Calculations on aqueous [Mn(HO2)(H2O)5]²⁺ (octahedral, quintet, ligand bound by 1 O, protonated at O; ligand, in any protonation state: peroxide) with B3LYP-D4/C-PCM with 12 explicit outer waters (remark: spin-contaminated) yield a mean bond length from Mn to the ligand's O of 1.850 Å, a mean bond length from Mn to water of 2.116 Å, a number of hydrogen bonds donated to the outer waters of 11 and a number of hydrogen bonds accepted from the outer waters of 2.
Calculations on [Mn(HO2)2(H2O)4]⁺ dissolved in water (octahedral, quintet, ligand bound by 2 O, protonated at O ×2; ligand, in any protonation state: peroxide) with B3LYP-D4/C-PCM with 12 explicit outer waters yield a mean bond length from Mn to the ligand's O of 1.897 Å, a mean bond length from Mn to water of 2.164 Å, a number of hydrogen bonds donated to the outer waters of 8 and a number of hydrogen bonds accepted from the outer waters of 5.